Calculated properties

gaseous HfCp2H, name: bis(cyclopentadienyl)hydridohafnium; ωB97M-V//ωB97X-D3(BJ) (remark: not checked against measurements); vertical ionization potential: 5.70 eV; IP_ad: 5.65 eV
product complex of the gas-phase protolysis Ir(MeCp)(chd) + HI → Ir(chd)I + MeCpH, singlet; MeCpH: 1-methylcyclopentadiene, chd: 1,3-cyclohexadiene; r²SCAN-D4//ωB97X-D3(BJ) (remark: not checked against measurements); enthalpy change from the free reactants at 298 K: -61.4 kJ/mol
hydroxylated rutile SnO$_{2}$(110) with 4.7 terminal and 4.7 bridging OH groups per nm², reaction O-H* + InCl3 → O-InCl2* + HCl (first ligand exchange), 1.29 nm² cell; r²SCAN+rVV10 (remark: other bonds change too; sensitive to the slab's thickness); d_In-O (new bond, final state): 2.09 Å
the first intermediate in the aqueous oxidation of the Si-Si bond of SiH2(OH)-SiH(SiH3)2 (a cluster model of silicon) by H2O2, 3 further explicit waters, etchant at 1 mol/L, multistep oxidation; at this point: adduct; B3LYP-D4/C-PCM; distance between the central Si and the leaving Si: 2.367 Å